Calculations on the N–O complex (N(Si)–O(i)) in Si (charge -1, C1 symmetry, local vibrational mode: the 3rd highest of 4) with DFT-r2SCAN yield a harmonic ¹⁴N → ¹⁵N isotope shift for the defect N atom of -17.7 cm-1.